Compound	Space group	Method	Result	expt.
TaRb₃O₄	Cm	r²SCAN	electronic permittivity 2.57	-
lithium metagermanate (Li₂GeO₃)	Pna2₁	r²SCAN	electronic permittivity 2.88; lowest optical vibration at Γ 99 cm⁻¹; highest vibration at Γ, with the longitudinal shift 878 cm⁻¹; mean frequency of the polar vibrations 412 cm⁻¹	-
CdBiO₂I	Cmcm	r²SCAN	electronic permittivity 5.92	-
WHfLi₂O₆	R3	r²SCAN	electronic permittivity 4.72; lowest optical vibration at Γ 145 cm⁻¹; highest vibration at Γ, with the longitudinal shift 907 cm⁻¹; mean frequency of the polar vibrations 185 cm⁻¹	-
ordered Zr₀.₅Ti₀.₅O₂	Pca2₁	r²SCAN	electronic permittivity 5.62; lowest optical vibration at Γ 99 cm⁻¹; highest vibration at Γ, with the longitudinal shift 866 cm⁻¹; mean frequency of the polar vibrations 181 cm⁻¹	-
jadeite (AlNaSi₂O₆)	C2/c	r²SCAN	electronic permittivity 2.73; lowest optical vibration 129 cm⁻¹; highest vibration at Γ, with the longitudinal shift 1185 cm⁻¹; width of negative permittivity between 770 and 1250 cm⁻¹ 39 cm⁻¹	-
niobium dioxyfluoride (NbO₂F)	P6̄m2	r²SCAN	electronic permittivity 3.88; lowest optical vibration -45 cm⁻¹; highest vibration at Γ, with the longitudinal shift 965 cm⁻¹; largest principal refractive index 2.27; largest principal Born charge of Nb 10.07 e	-
Pb₂SrNa₂Te₄	R3̄m	r²SCAN	electronic permittivity 8.20; lowest optical vibration at Γ 27 cm⁻¹; highest vibration at Γ, with the longitudinal shift 183 cm⁻¹; mean frequency of the polar vibrations 47 cm⁻¹	-
lutetium chloride (LuCl₃)	C2/m	r²SCAN	electronic permittivity 2.91	-
MoTi₃Y₂O₁₂	P1̄	r²SCAN	electronic permittivity 5.11; lowest optical vibration 74 cm⁻¹; highest vibration at Γ, with the longitudinal shift 905 cm⁻¹	-
OsAsTe	P21/c	r²SCAN	electronic permittivity 16.21; lowest optical vibration at Γ 101 cm⁻¹; top vibration frequency 309 cm⁻¹	-
Pb₂CaF₆	Immm	r²SCAN	electronic permittivity 2.88; lowest optical vibration 58 cm⁻¹; top vibration frequency 395 cm⁻¹	-
Li₂BeC₂N₄	Ccce	HSE06	electronic permittivity 2.89; lowest optical vibration at Γ 117 cm⁻¹; highest vibration at Γ, with the longitudinal shift 2312 cm⁻¹	-
SnTiBa₂O₆	Fm3̄m	r²SCAN	electronic permittivity 4.87; lowest optical vibration at Γ 127 cm⁻¹; highest vibration at Γ, with the longitudinal shift 755 cm⁻¹; mean frequency of the polar vibrations 219 cm⁻¹	-
Li2MgTiO4	C2	r²SCAN	electronic permittivity 4.31; lowest optical vibration at Γ 15 cm⁻¹; highest vibration at Γ, with the longitudinal shift 779 cm⁻¹	-
lithium thiocyanate (LiSCN)	C2/m	r²SCAN	electronic permittivity 2.90	-
KNaB2O4	R32	GGA-PBEsol	electronic permittivity 2.46; lowest optical vibration at Γ -73 cm⁻¹; highest vibration at Γ, with the longitudinal shift 1539 cm⁻¹	-
Li2PtN2	P-3m1	r²SCAN	electronic permittivity 9.54	-
PbCsCl₂F	Amm2	r²SCAN	electronic permittivity 3.36	-
CsCl-type thallium(I) chloride	-	r²SCAN	electronic permittivity 4.93; lowest optical vibration at Γ 46 cm⁻¹; highest vibration at Γ, with the longitudinal shift 161 cm⁻¹; mean frequency of the polar vibrations 46 cm⁻¹	electronic permittivity 5.1 (table mostly at 300 K)
CeBiO₆I	Pca2₁	r²SCAN	electronic permittivity 6.05	-
Ag5Au3S4	R-3m	r²SCAN	electronic permittivity 9.13; lowest optical vibration at Γ 12 cm⁻¹; highest vibration at Γ, with the longitudinal shift 368 cm⁻¹	-
palladium selenite (PdSeO₃)	P2₁/m	r²SCAN	electronic permittivity 4.82	-
Sb₂Se₂S	R3̄m	r²SCAN	electronic permittivity 17.55; lowest optical vibration at Γ 45 cm⁻¹; highest vibration at Γ, with the longitudinal shift 244 cm⁻¹; mean frequency of the polar vibrations 70 cm⁻¹	-
AgLuTe₂	I4₁/amd	r²SCAN	electronic permittivity 10.74	-
RhBiS	P2₁3	r²SCAN	electronic permittivity 24.72; lowest optical vibration at Γ 82 cm⁻¹; highest vibration at Γ, with the longitudinal shift 312 cm⁻¹; polar coupling factor 1/ε∞ − 1/ε0 0.0095	-
α-vanadium(V) oxide	-	r²SCAN	electronic permittivity 5.26	electronic permittivity 4
ZnLiI₇	P1	r²SCAN	electronic permittivity 5.15; lowest optical vibration at Γ 20 cm⁻¹; highest vibration at Γ, with the longitudinal shift 276 cm⁻¹	-
NbTiScO₆	P4₂nm	r²SCAN	electronic permittivity 5.85; lowest optical vibration at Γ -87 cm⁻¹; highest vibration at Γ, with the longitudinal shift 825 cm⁻¹	-
Au₂LiP	I4₁/amd	r²SCAN	electronic permittivity 10.21	-
Sc₃ErO₆	R3	r²SCAN	electronic permittivity 4.26; lowest optical vibration at Γ 158 cm⁻¹; highest vibration at Γ, with the longitudinal shift 703 cm⁻¹; mean frequency of the polar vibrations 302 cm⁻¹	-
VCuO₃	R3c	r²SCAN	electronic permittivity 17.46; lowest optical vibration at Γ 121 cm⁻¹; highest vibration at Γ, with the longitudinal shift 780 cm⁻¹; mean frequency of the polar vibrations 251 cm⁻¹	-